Calculated properties

LuAlTa2O8 (P2); SevenNet-l3i5 (machine-learned potential); VRH shear modulus G: 66.51 GPa; E_Hill: 178.0 GPa; Poisson's ratio (Hill): 0.338; aggregate compressional wave velocity V_P: 5.728 km/s; transverse acoustic velocity v_T in polycrystalline form: 2.832 km/s; Debye temperature from elastic constants: 418.8 K
orthorhombic WTa2Si6 (C222, orthorhombic); PBEsol; mean atomic volume: 14 Å³/atom
rhombohedral CoMnC2O6 (R-3, rhombohedral); LDA (remark: not the ground state); net magnetization: 0.7 Bohr magnetons per atom
rhombohedral Sb2SSeTe (R3m, rhombohedral), +0.75% biaxial strain in the (0001) plane; PBE+D3(BJ); mean atomic volume: 27 Å³/atom
Al7P6As (Cm); PBEsol; Al-site bond length averaged over the 4 nearest neighbours: 2.381 angstrom
monoclinic SbGaAl2N4 (Pm, monoclinic); MACE-MPA-0 (machine-learned potential); mean atomic volume: 13 Å³/atom
CuInTe2 (C2/m), +0.5% biaxial strain in the (100) plane; PBE; a-axis lattice constant: 7.120 angstrom; cell parameter along the b axis: 4.170 angstrom; cell length c: 7.239 angstrom; ρ_calc: 7.099 g/cm3; average distance from each atom to its closest neighbor: 2.845 angstrom; shortest In–X distance (X in the first shell): 3.071 angstrom [observed: unstrained CuInTe2 (chalcopyrite, I-42d): density 6.1 g/cm³]
tetragonal Fe2CdO4 (I41/amd, tetragonal), -1% biaxial strain in the (001) plane; PBEsol; maximum atom-resolved spin moment: 3.609 μ_B; ΔE vs. the undeformed cell: 0.862 meV atom⁻¹; direction-averaged in-plane stress σ_ip (positive for tension): -1.113 GPa
tetragonal PbSi2C3 (I-4m2, tetragonal); PET-OMat-S (machine-learned potential); mean atomic volume: 13 Å³/atom
AlInN2 (C2/m); PET-OMAD-S (machine-learned potential); ΔE_f: -0.4 eV per atom
orthorhombic MoNb (Cmmm, orthorhombic), at 4 GPa; PBEsol; lowest Γ-point phonon frequency excluding acoustic modes (imaginary reported as negative): 198.1 1/cm
trigonal ZnMg3O4 (P3m1, trigonal); MACE-MPA-0 (machine-learned potential); mean atomic volume: 12 Å³/atom
diamond (C), -1.5% biaxial strain in the (001) plane; GW (G₀W₀@PBE); computed energy band gap: 5.4 eV [observed: unstrained C (diamond, Fd-3m): band gap 5.48 eV (CVD)]
4H-ZnS; PBE+D3(BJ) (remark: doubtful: it includes the strain energy of another functional's geometry); E − E(P3m1): 1.06 meV atom⁻¹
Li4AgInSi2 (R-3m); PBEsol; mean atomic volume: 15 Å³/atom
GeO2 (Cc); LDA; electron band mass: 0.52 m0
hexagonal Ga2NI (P-6m2, hexagonal); LDA (remark: doubtful: it includes the strain energy of another functional's geometry); ΔE_f: -0.3 eV per atom
BaSrHfZrO6 (R-3m), +2% uniaxial strain along [1-100]; PBEsol (remark: doubtful); harmonic mean of the directional hole effective masses: 1.201 m0
Al2TeSe (R3m); PBE+D3(BJ); harmonic mean of the directional hole effective masses: 0.342 m0; VRH shear modulus G: 17.77 GPa; E_Hill: 44.01 GPa; elastic tensor component C11: 81.38 GPa; elastic tensor component C12: 20.82 GPa
orthorhombic NbTa (Cmmm, orthorhombic); PET-OMat-S (machine-learned potential) (remark: without LO-TO splitting); highest Γ-point phonon frequency: 160 1/cm
Mn3Fe9Co4 (Pmmm), -1.5% uniaxial strain along [001]; PBE; a-axis lattice constant: 5.698 angstrom; cell parameter along the b axis: 5.700 angstrom; cell length c: 5.594 angstrom; ρ_calc: 8.255 g/cm3; average distance from each atom to its closest neighbor: 2.450 angstrom; shortest Co–X distance (X in the first shell): 2.452 angstrom
tetragonal Y2TbO4Cl (P4/mmm, tetragonal), at 3 GPa; PBE; net magnetization: 0.8 Bohr magnetons per atom
cubic Si8Ge7C (F-43m, cubic), -1% biaxial strain in the (001) plane; PBEsol; ρ_calc: 3.952 g/cm3; average distance from each atom to its closest neighbor: 2.254 angstrom; shortest Ge–X distance (X in the first shell): 2.340 angstrom; longest Ge–X distance (X = first-shell neighbor): 2.430 angstrom; strain component in the direction normal to (001): 0.848 %
ReMo3Te8 (Imm2); PBE; near-Fermi-level density of states (DOS, window half-width ≈ 0.4 eV): 0.222 states/eV per atom
trigonal Mo3W2HfN6 (P-3m1, trigonal); PBEsol; computed energy band gap: 0.0 eV
LuAlO3 (P63/mmc); PET-OMAD-S (machine-learned potential) (remark: doubtful: it relaxed to a cell whose proportions differ from the given one's by over 8%); mean atomic volume: 11 Å³/atom
monoclinic TiSi2O6 (C2, monoclinic), -3.6% uniaxial strain along [010]; PBEsol; computed energy band gap: 4.4 eV
rhombohedral CdLiO2 (R-3m, rhombohedral); SevenNet-l3i5 (machine-learned potential); ΔE_f: -1.0 eV per atom
Ga2AlBN4 (Cm); MACE-MPA-0 (machine-learned potential); mean atomic volume: 10 Å³/atom
cubic TiSrO3, +0.75% biaxial strain in the (001) plane; AM05 (remark: doubtful); harmonic mean of the directional hole effective masses: 1.148 m0
InGaPSb (R3m), +3% uniaxial strain along [11-20], other dimensions held; PBE; computed energy band gap: 0.0 eV
tetragonal La2CaS4 (I-42d, tetragonal), +1% biaxial strain in the (001) plane; SevenNet-0 (machine-learned potential); mean atomic volume: 24 Å³/atom